Simulation summary

Crystal  Case  Functional  Remark  Result
F on O's site in amorphous InGaZnO4  at an O site originally bonded to Ga at 1.89 Å, Zn at 2.07 Å, In at 2.13 Å, Zn at 2.15 Å, Fermi level at the conduction band minimum, against ½F2 and ½O2  HISS  a learned potential made the glass; not checked against measurements; one site in one model; includes a lasting rearrangement of the glass  formation energy (charge -1) -0.18 eV
Al(N(CH3)3) adsorbed on Rh(111)  -  rev-vdW-DF2  this method missed its lab check  formation energy (against Al(s), CH4(g), NH3(g) and H2(g)) -0.11 eV
Al(CH3)Br adsorbed on Mo(111)  -  optB88-vdW//rev-vdW-DF2  the same calculation in rev-vdW-DF2 missed its lab check  formation energy (against Al(s), HBr(g), CH4(g) and H2(g)) -3.25 eV
Ru(101̄1) slab with adsorbed cyclo[C(C(C)(CH₃))CHCHC(CO)CHCH]  -  optB88-vdW//rev-vdW-DF2  the same calculation in rev-vdW-DF2 missed its lab check  formation energy (against CH4(g), H2O(g) and H2(g)) 7.72 eV